Fe$_{4}$Pt$_{2}$Pd$_{2}$Ni, (100)-cut slab, ~11 Å thick, indexed on the ordered crystal's axes, outermost Pd replaced by Mn by DFT-r2SCAN => magnetization M 2.04 μB per atom
Ni$_{6}$In$_{2}$N(111) surface (Fm$\bar{3}$m, #225), 8.7 Å slab by DFT (LDA) => electronic density of states near the Fermi level (within about 0.2 eV) 0.762 states/eV per atom